{"compound": "Fe₃CrSc₂", "space_group": "P6₃/mmc, hexagonal", "method": "r2SCAN", "quadrupole coupling size (Cr) [MHz]": 18.4, "highest NQR line (Cr) [MHz]": 9.21, "field gradient Vzz (Fe) [×10²¹ V/m²]": -3.98, "field gradient's asymmetry (Fe)": 0.18}
{"compound": "Zn3Al2Cr12Se24", "space_group": "I-4m2", "method": "r2SCAN", "volume [Å³/atom]": 21.3}
{"compound": "Zn₆Au₂Sr", "space_group": "P4/mmm, tetragonal", "method": "r2SCAN", "wavelength (dip in reflectance) [nm]": 700, "reflectance (dip in reflectance) [%]": 64}
{"compound": "Sn₃Ir₄MgCa₂", "space_group": "P-4m2, tetragonal", "method": "r2SCAN", "formation energy [eV/atom]": -0.51}